Calculated properties

HSE06 hybrid DFT run on substitutional F at the O site in an amorphous HfO2 stack between TiN(001) electrodes with 5.2 extra O/nm², 1.9 Å from the electrode's outer plane at interface 1, at a site bonded to 1 Hf + 1 Ti, 8.6×10¹³ per cm² (remark: one site in one model) finished: number of electrons transferred from the defect to the electrode (Bader) = 0.28, atoms-in-molecules (AIM) net charge on the fluorine atom = -0.77 e